Calculated properties

Within r²SCAN, Ta4Pd3Pt3 (Cmmm) is found to have a cell volume per atom of 15.9 Å³ per atom.